Calculations on the gas-phase dissociative ionization e⁻ + GaCl2(OtBu) → GaCl2⁺ + OtBu + 2 e⁻ with r2SCAN-D4//ωB97X-D3(BJ) (remark: not checked against measurements) yield a thermochemical onset at 0 K of 11.80 eV.

Calculations on the gas-phase ion-pair formation e⁻ + IrCp(CO)(PMe3) → IrCp(CO)⁻ + PMe3⁺ + e⁻ with B2GP-PLYP-D3(BJ)//ωB97X-D3(BJ) (remark: not checked against measurements) yield a thermochemical onset at 0 K of 9.40 eV.

Calculations on dissociative electron ionisation of an isolated SnO(OH) molecule into Sn(OH)⁺, atomic oxygen and 2 outgoing electrons with B2GP-PLYP-D3(BJ)//ωB97X-D3(BJ) (remark: not checked against measurements) yield a thermochemical onset at 0 K of 10.11 eV.

Calculations on Al⁺ production in the gas phase through e⁻ + AlBr → Al⁺ + Br + 2e⁻ with ωB97M-V//ωB97X-D3(BJ) (remark: not checked against measurements) yield a thermochemical onset at 0 K of 10.19 eV.

Calculations on the reaction Ru(CO)4(OH2)(g) + e⁻ → Ru(CO)4⁻(g) + H2O(g) with ωB97M-V//ωB97X-D3(BJ) (remark: not checked against measurements) yield a thermochemical onset at 0 K of -1.38 eV.

Calculations on the ionizing electron–Fe(CO) collision yielding CO⁺ + Fe + 2e in the gas phase with r2SCAN-D4//ωB97X-D3(BJ) (remark: not checked against measurements; a ground state's spin is unsure; the neutral has a lower form) yield a thermochemical onset at 0 K of 15.00 eV.

With B2GP-PLYP-D3(BJ)//ωB97X-D3(BJ), we obtain for the gas-phase ion-pair formation e⁻ + BH2(OH2) → BH2⁻ + H2O⁺ + e⁻ (remark: not checked against measurements; a ground state's spin is unsure; the neutral has a lower form) a thermochemical onset at 0 K of 12.83 eV.

With B2GP-PLYP-D3(BJ)//ωB97X-D3(BJ), we obtain for the gas-phase dissociative ionization e⁻ + BHMe2 → BHMe⁺ + CH3 + 2 e⁻ (remark: not checked against measurements) a thermochemical onset at 0 K of 11.31 eV.

With r2SCAN-D4//ωB97X-D3(BJ), we obtain for the gas-phase ion-pair formation e⁻ + Ru(CO)3(tBu-dad) → Ru(CO)2(tBu-dad)⁻ + CO⁺ + e⁻ (tBu-dad: 1,4-di-tert-butyl-1,4-diazabutadiene) (remark: not checked against measurements) a thermochemical onset at 0 K of 13.81 eV.

Calculations on the gas-phase dissociative ionization e⁻ + Ru(O)H → RuO + H⁺ + 2 e⁻ with r2SCAN-D4//ωB97X-D3(BJ) (remark: not checked against measurements) yield a thermochemical onset at 0 K of 16.42 eV.

With r2SCAN-D4//ωB97X-D3(BJ), we obtain for the gas-phase ion-pair dissociation e⁻ + MoF3Cl → MoF3⁺ + Cl⁻ + e⁻ (remark: not checked against measurements) a thermochemical onset at 0 K of 9.27 eV.

Calculations on the gas-phase dissociative ionization e⁻ + AlMe(dmae) → AlMe⁺ + dmae + 2 e⁻ (dmae: 2-dimethylaminoethoxo) with PBE0-D3(BJ)//ωB97X-D3(BJ) (remark: not checked against measurements) yield a thermochemical onset at 0 K of 11.60 eV.

Calculations on the gas-phase ion-pair dissociation e⁻ + BF(NH2)2 → B(NH2)2⁺ + F⁻ + e⁻ with B2GP-PLYP-D3(BJ)//ωB97X-D3(BJ) (remark: not checked against measurements) yield a thermochemical onset at 0 K of 9.59 eV.

Calculations on the gas-phase dissociative ionization e⁻ + AlMe3 → AlMe2 + CH3⁺ + 2 e⁻ with r2SCAN-D4//ωB97X-D3(BJ) (remark: not checked against measurements) yield a thermochemical onset at 0 K of 13.40 eV.

Calculations on the gas-phase ion-pair formation e⁻ + Zn(OSiMe3)2 → Zn(OSiMe3)⁺ (rearranged) + OSiMe3⁻ + e⁻ with PBE0-D3(BJ)//ωB97X-D3(BJ) (remark: not checked against measurements) yield a thermochemical onset at 0 K of 7.62 eV.

Calculations on the gas-phase dissociative electron attachment e⁻ + HfCl4(SMe2) → HfCl4⁻ + Me2S with r2SCAN-D4//ωB97X-D3(BJ) (remark: not checked against measurements) yield a thermochemical onset at 0 K of -0.36 eV.

With PBE0-D3(BJ)//ωB97X-D3(BJ), we obtain for the gas-phase dissociative electron attachment e⁻ + SiMe3(NHtBu) → SiMe2(NHtBu) + CH3⁻ (remark: not checked against measurements) a thermochemical onset at 0 K of 3.79 eV.

Calculations on formation of a rearranged SnI2⁺ ion via e⁻ + SnFI2 → SnI2⁺ + F + 2e⁻ in the gas phase with B2GP-PLYP-D3(BJ)//ωB97X-D3(BJ) (remark: not checked against measurements) yield a thermochemical onset at 0 K of 11.71 eV.

With CCSD(T)//ωB97X-D3(BJ), we obtain for the electron-attachment-induced cleavage of vapor-phase BF3 into neutral BF2 and the atomic fluorine anion (remark: not checked against measurements) a thermochemical onset at 0 K of 3.98 eV.

With B2GP-PLYP-D3(BJ)//ωB97X-D3(BJ), we obtain for the gas-phase dissociative ionization e⁻ + MoO2Cl(OtBu) → MoO2(OtBu) + Cl⁺ + 2 e⁻ (remark: not checked against measurements) a thermochemical onset at 0 K of 17.36 eV.

With PBE0-D3(BJ)//ωB97X-D3(BJ), we obtain for the gas-phase dissociative ionization e⁻ + Al(NEtMe)3 → Al(NEtMe)2⁺ + NEtMe + 2 e⁻ (remark: not checked against measurements) a thermochemical onset at 0 K of 9.36 eV.

Calculations on the gas-phase dissociative electron attachment e⁻ + SnH(NMe2)2 → SnH(NMe2)⁻ + NMe2 with ωB97M-V//ωB97X-D3(BJ) (remark: not checked against measurements) yield a thermochemical onset at 0 K of 0.37 eV.

With ωB97M-V//ωB97X-D3(BJ), we obtain for formation of rearranged OAc⁺ from Ga(OAc) by electron impact in the gas phase (other products: Ga + 2e⁻) (remark: not checked against measurements) a thermochemical onset at 0 K of 12.36 eV.

With r2SCAN-D4//ωB97X-D3(BJ), we obtain for the gas-phase dissociative electron attachment e⁻ + YMe2 → YMe + CH3⁻ (remark: not checked against measurements) a thermochemical onset at 0 K of 2.76 eV.

Calculations on the gas-phase dissociative ionization e⁻ + TiCpBr → TiCp + Br⁺ + 2 e⁻ with B2GP-PLYP-D3(BJ)//ωB97X-D3(BJ) (remark: not checked against measurements; a ground state's spin is unsure) yield a thermochemical onset at 0 K of 16.57 eV.

With PBE0-D3(BJ)//ωB97X-D3(BJ), we obtain for the gas-phase dissociative ionization e⁻ + AlH3(NHMe2) → AlH3 + HNMe2⁺ + 2 e⁻ (remark: not checked against measurements) a thermochemical onset at 0 K of 9.41 eV.

Calculations on electron-impact ion-pair formation from gas-phase TiCl(NH3) producing TiCl⁻ and NH3⁺ with B2GP-PLYP-D3(BJ)//ωB97X-D3(BJ) (remark: not checked against measurements; a ground state's spin is unsure) yield a thermochemical onset at 0 K of 10.01 eV.

Calculations on the gas-phase ion-pair formation e⁻ + Hf(OiPr) → Hf⁺ + OiPr⁻ + e⁻ with r2SCAN-D4//ωB97X-D3(BJ) (remark: not checked against measurements; an atom's spin-orbit lowering may be too small) yield a thermochemical onset at 0 K of 10.10 eV.

Calculations on electron-impact ion-pair formation from gas-phase Co(CO)2(NO)(OH2) producing Co(CO)2(NO)⁻ and H2O⁺ with PBE0-D3(BJ)//ωB97X-D3(BJ) (remark: not checked against measurements) yield a thermochemical onset at 0 K of 11.16 eV.

Calculations on the gas-phase DEA reaction SnHBr3 + e⁻ → SnHBr2⁻ + Br with r2SCAN-D4//ωB97X-D3(BJ) (remark: not checked against measurements) yield a thermochemical onset at 0 K of -0.08 eV.

With r2SCAN-D4//ωB97X-D3(BJ), we obtain for the gas-phase dissociative electron attachment e⁻ + Mo(O)EtCl → MoOCl⁻ + C2H5 (remark: not checked against measurements; a ground state's spin is unsure) a thermochemical onset at 0 K of 1.14 eV.

Calculations on the gas-phase dissociative electron attachment e⁻ + ZrEtCl2 → ZrCl2⁻ + C2H5 with CCSD(T)//ωB97X-D3(BJ) (remark: not checked against measurements) yield a thermochemical onset at 0 K of 1.45 eV.